Computed values

[scalar-relativistic PBE0] two-atom system of uncharged Tc and Pd in free space, state: lowest found, energy reference: free atoms (remark: not checked against measurements): interaction energy ΔE_int at 1.3 Å = 44.48 eV, interaction energy ΔE_int at 1.4 Å = 27.23 eV, interaction energy ΔE_int at 1.5 Å = 16.75 eV, interaction energy ΔE_int at 1.6 Å = 10.17 eV, interaction energy ΔE_int at 1.8 Å = 2.460 eV, interaction energy ΔE_int at 2 Å = -0.930 eV
[r2SCAN with spin–orbit coupling] La5Pb3As in #193, cell and coordinates from the r²SCAN meta-GGA (remark: its Fermi surface is small, so slight doping could change this greatly): ballistic-limit conductance per cross-sectional area, current crossing the (0001) plane = 0.0192 ×10¹⁵ S/m², ballistic-limit conductance per cross-sectional area, current crossing the (10-10) plane = 0.0163 ×10¹⁵ S/m², ballistic-limit conductance per cross-sectional area, current crossing the (11-20) plane = 0.0163 ×10¹⁵ S/m², ballistic-limit conductance per cross-sectional area, current crossing the (10-11) plane = 0.0184 ×10¹⁵ S/m²
[PW6B95-D3(BJ)//ωB97X-D3(BJ)] homogeneous gas-phase protolytic reaction between SiH2Cl2 and HN(CH3)2 producing SiH2ClN(CH3)2 and HCl: enthalpy of reaction at 298 K = 22.5 kJ/mol
[LAK ΔSCF on r2SCAN geometries] TiN(001)/a-HfO2/TiN(001) MIM structure with 5.2 added oxygen atoms per nm², Ti atom (bonded to 5 O at 1.87 to 2.16 Å and 1 N at 2.04 Å; 3.2 Å from the defect's centre; 2.0 Å into the amorphous HfO2 from the electrode's outer plane) at Al on N's site (0.7 Å outside the electrode's outer plane) in a stack (remark: atoms' shifts narrowly missed their lab check; one small model of the interface; the stack has a lower, rebuilt form; includes a wider rearrangement of the stack; atoms move off their sites; a final state screened by an electron from the metal, up to 1 eV under the poorly screened one): ΔE_B(Ti 2p) relative to the same atom in the defect-free system = 0.12 eV
[PBE0-D3(BJ)/SMD//B3LYP-D4] aqueous cleavage of the Si-O bond of Si(CH2CH2CF3)(OH)2-OSiH3 (a cluster model of a low-k film or a silane's monolayer) by F⁻, associative attack at 1 molar etchant, with 3 more water molecules included explicitly (remark: this method missed its lab check; the change with temperature is unreliable): log10(k_Eyring/s⁻¹) per bond at 80 °C with 1 mol/L etchant = 0.8
[TASK] a stack of SiO2 on the polar faces of Al0.25Ga0.75N, interface 2, the N face, (000-1), of Al0.25Ga0.75N against SiO2 (remark: one small model of the interface; the same calculation in HSE06 missed its lab check): ΔE_V = E_V(Al0.25Ga0.75N) − E_V(a-SiO2) = 0.70 eV, ΔE_C = E_C(a-SiO2) − E_C(Al0.25Ga0.75N) = 4.12 eV
[transition-state theory with Eckart tunneling on r2SCAN-D4//ωB97X-D3(BJ)] gas-phase reaction CH3CH2OH + Si(OH)(OSiH3)3 → H2O + Si(OSiH3)3(OCH2CH3), second reactant: a molecular model of a lone silanol; surface modeled: silica (remark: not checked against measurements): log10 of the bimolecular rate constant in cm³/(molecule·s) at 100 °C (high-pressure limit) = -26.7, log10 of the bimolecular rate constant in cm³/(molecule·s) at 200 °C (high-pressure limit) = -24.7, log10 of the bimolecular rate constant in cm³/(molecule·s) at 300 °C (high-pressure limit) = -23.3, log10 of the bimolecular rate constant in cm³/(molecule·s) at 400 °C (high-pressure limit) = -22.3
[DFT (LDA)] perovskite-phase SrTiO3, (001) film clamped to the lattice of SrMoO3, space group Ima2, pseudocubic axes a ≤ b (remark: the same calculation in PBEsol on the r2SCAN+rVV10 structure missed its lab check): a-axis high-frequency permittivity ε_∞ = 5.91, ε_∞ (E ∥ b) = 5.91, high-frequency dielectric constant along c = 6.21
[PBEsol on HSE06 geometries] rutile SnO2 in #136, N at the O position, charge +2, spin 1/2, about C1 symmetry, nucleus: Sn with 6 O at 2.01 to 2.20 Å, 2.93 Å from the atom with the most spin (remark: this charge is never the stable one): local spin population from Voronoi analysis = 0.013 electrons
[optB88-vdW//rev-vdW-DF2] surface reaction CH3C_ads → CH2C_ads + H_ads on single-crystal Rh(211) (remark: the same calculation in rev-vdW-DF2 missed its lab check): energy barrier for the surface reaction from the adsorbed initial state = 0.76 eV
[scalar-relativistic Hartree-Fock] two-atom system of uncharged B and Au in free space, state: lowest found, energy reference: free atoms (remark: not checked against measurements): interaction energy ΔE_int at 0.5 Å = 633.7 eV, interaction energy ΔE_int at 0.6 Å = 362.8 eV, interaction energy ΔE_int at 0.7 Å = 214.1 eV, interaction energy ΔE_int at 0.8 Å = 125.0 eV, interaction energy ΔE_int at 0.9 Å = 73.76 eV, interaction energy ΔE_int at 1 Å = 43.99 eV
[transition-state theory on RPBE//r2SCAN+rVV10] clean Ru(0001), reaction Cl* + SiMe3* → SiMe3Cl (ligand's removal by a reducing agent's fragment; following SiMe3Cl → SiMe3* + Cl*; the grafted Si is bonded to three Ru of the surface), surface cell area 1.01 nm² (remark: not checked against measurements; a higher saddle may lie on the way; a lower path may exist; the products lie above the transition state): log₁₀ of the first-order rate constant for barrier crossing at 100 °C, in s⁻¹ = -5.0, log₁₀ of the first-order rate constant for barrier crossing at 200 °C, in s⁻¹ = -0.8, log₁₀ of the first-order rate constant for barrier crossing at 300 °C, in s⁻¹ = 1.9, log₁₀ of the first-order rate constant for barrier crossing at 400 °C, in s⁻¹ = 3.8
[rev-vdW-DF2] reaction Ni(iPr-dad)* → Ni(CH3CH(CH3)NCHCHNC(CH3)CH3)* + H* on Al/Ni-terminated NiAl(110), iPr-dad: 1,4-diisopropyl-1,4-diazabutadiene (remark: this method missed its lab check): energy barrier for the surface reaction from the adsorbed initial state = 0.81 eV
[PBE0-D3(BJ)] gaseous AsH2(OSiMe3): d(As-H), centre to ligand = 1.533 angstrom, d(As-O), centre to ligand = 1.780 angstrom, intrinsic atomic orbital partial charge on the central arsenic = 0.52 e, net atomic charge of the central arsenic atom by Bader partitioning = 1.20 e
[HSE06 on r2SCAN geometries] amorphous mixed oxide of indium, gallium and zinc in the atomic proportions 3:1:2, O atom (bonded to 2 In and 1 Ga; 3.17 Å from the defect) at an O vacancy (charge 0; the missing O was bonded to 4 In; nearest metals In at 1.7 Å, In at 2.1 Å, In at 2.2 Å, In at 2.4 Å and Ga at 3.4 Å) (remark: such values missed their lab check; a learned potential made the glass; includes a lasting rearrangement of the glass): ¹⁷O quadrupole coupling constant (C_Q) = 4.88 MHz
[r2SCAN+rVV10] baddeleyite-type TiO2 with 4 Hf for Ti in 8 formula units, one quasi-random cell, stress-free, space group P1 (remark: not checked against measurements; functionals give different forms of the baddeleyite-type cell; the baddeleyite-type cell's phonons weren't tested): average Hf bond length = 2.110 angstrom, effective coordination number of Hf = 6.5, average Ti bond length = 1.935 angstrom, effective coordination number of Ti = 5.2
[rev-vdW-DF2//r2SCAN+rVV10] otherwise H-covered Si(001)-2×1 with unrebonded SB steps, reaction SiCl2(g) → SiCl2* (addition to dangling bonds; the Si atom bridges the two sites) at two neighbouring atoms of a step's edge (bare Si and bare Si), 4.73 nm² cell (remark: not checked against measurements): reaction energy relative to the separated reactants = -2.29 eV
[HSE06 on r2SCAN geometries] amorphous form of In2O3, O atom (bonded to 4 In; 3.48 Å from the defect) at interstitial H (charge -1; as H on metal; nearest metals In at 1.9 Å, In at 1.9 Å, In at 2.7 Å, In at 2.7 Å and In at 3.4 Å) (remark: such values missed their lab check; a learned potential made the glass; usually not the lowest form at this charge; includes a lasting rearrangement of the glass): ¹⁷O quadrupole coupling constant (C_Q) = -2.79 MHz
[DFT-HSE06] (Be, Si)-codoped w-AlN with Be on 12.5% and Si on 12.5% of cation sites, stress-free, Al36Be6Si6N48 SQS supercell, one configuration: κ_⊥ (static, perpendicular to c, fixed strain) = 8.38, ε_33^S (static) = 9.95
[RPBE//rev-vdW-DF2] I* on Al-terminated Al3Ti(110) (* = surface-bound atom) (remark: the same calculation in rev-vdW-DF2 missed its lab check on binding energies): free energy of adsorption with harmonic vibrational contributions at 200 °C and 10 Pa = -1.33 eV, free energy of adsorption with harmonic vibrational contributions at 300 °C and 10 Pa = -1.12 eV, free energy of adsorption with harmonic vibrational contributions at 400 °C and 10 Pa = -0.92 eV
[DFT-r2SCAN] In2O3:Sn (Ia-3, [Sn] = 4.8×10²⁰ cm⁻³, 1.56% of In sites), dopants: neutral and periodic, site neighbors: 6 O, lattice: undoped r2SCAN, site symmetry: -3, SOC: off (remark: not checked against measurements; another form is close in energy, and other methods may prefer it): E_F − E_CBM = 0.844 eV
[r2SCAN+rVV10] one Ne atom on free-standing monolayer h-BN with a ten-atom hole (two fused rings) whose 8 rim atoms each carry one H, relaxed defect has out-of-plane asymmetry, one face labeled upper, at the transition state for passing through it: calculated occupied–unoccupied gap at the Brillouin-zone centre (94-atom periodic sheet) = 4.92 eV
[DFT-r2SCAN] Ga-doped monoclinic HfO2 (P21/c) with Ga on 18.8% of cation sites and charge-compensating vacancies on 4.69% of O sites, stress-free, Hf26Ga6O61 SQS supercell, one configuration (remark: not checked against measurements): mean high-frequency relative permittivity = 4.37
[ωB97M-V//ωB97X-D3(BJ)] gas-phase dissociative ionization e⁻ + TeHEt → TeH⁺ + C2H5 + 2 e⁻ (remark: not checked against measurements): thermochemical threshold E_th(0 K) = 11.16 eV